Simulation summary

hexagonal NbWS4 in P-6m2 / rVV10 / lattice constant a 3.291 Å / cell parameter along the c axis 12.34 Å
Zr2HfPbSi2O12 in C2 / PBEsol / calculated E_g 2.40 eV
orthorhombic Mg2CdZnO4 in Amm2 / r2SCAN / m_e* 0.30 m0
monoclinic Ge2BiSb3Te8 in Cm, two-dimensional structure, 1 layer / PBEsol (remark: doubtful) / ionization energy 4.58 eV
rhombohedral Bi2Te2Se in R-3m, two-dimensional structure, 2 layers / r2SCAN+D3(BJ) / ionization energy 5.21 eV
A15 Nb3Pb in Pm-3n, neutral antisite niobium on the lead sublattice (Nb_Pb), 32-atom cell, Pb-rich / PBE / E_f -1.13 eV
CuPt-ordered In0.5Ga0.5P(11-20) surface, 4.1 Å film / PBE / ionization energy 5.53 eV
monoclinic gallium(III) sulfide(010) surface, 6.4 Å film / PBEsol / electron affinity 4.03 eV
trigonal ordered Ge0.75Si0.25 in P3m1, neutral silicon-site vacancy (V_Si), 36-atom cell / HSE06 / net spin magnetization integrated over the cell 0.000 μB / largest local magnetic moment (spin contribution) 0.000 μB
tetragonal YLuV2O8 in I-4 / PET-OMat-S (machine-learned potential) / transverse sound velocity v_t of the polycrystalline aggregate 3.144 km/s / Debye temperature from elastic constants 459.9 K
α-tin(110) surface, 9.2 Å film, hydrogen-capped / PBEsol / calculated E_g 0.58 eV [experimental value: bulk Sn (α (gray tin), Fd-3m): band gap 0.0 eV (zero-gap)]
tetragonal PbSn4Se5(110) surface in I4/mmm, 12.0 Å film / rVV10 / ionization energy 4.15 eV
tetragonal Y2Pd2Pb in P4/mbm, neutral palladium interstitial (Pd_i), 30-atom cell, from the pure elements / r2SCAN / E_f 0.61 eV
Cd4SeSTe2 in Pm / PBEsol / mixing enthalpy with respect to P3m1 Cd2STe and P3m1 Cd2SeTe -0.165 meV per atom
rhombohedral gallium nitride (GaN) in R-3m, (11-20) slab, 4.7 Å film / PET-OMat-S (machine-learned potential) / specific surface energy 1.25 J/m^2
trigonal SnGe2(11-20) surface in P-3m1, 4.3 Å film, hydrogen-capped / LDA / electron affinity 3.24 eV